Q: What does GGA-PBEsol give for a slab model of the (0001) surface of Si3N4 (about 7 Å thick, with P for the outermost N)?
A: The calculated minimum vertical band gap is 1.725 eV.